crystal  case  functional  remark  equilibrium charge state over the entire bandgap of amorphous In3GaZn2O8 [e]
interstitial H atom in the vicinity of the a-Al2O3/a-In3GaZn2O8 interface  host a-In3GaZn2O8, depth from interface 1: 5.3 Å, bonded neighbors: 1 O at q = +1, 1 In and 1 Zn at q = -1  DFT (r2SCAN)  one site in one model; shallow levels aren't counted  1
V_O defect in the interface region of a-HfO2 on a-In3GaZn2O8  at a depth of 5.5 Å in amorphous HfO2 from interface 1, 4-fold coordinated by Hf  DFT (r2SCAN)  one site in one model; shallow levels aren't counted; a nearby site is lower; a lower state of another sort isn't counted; a lower structure may be missing  2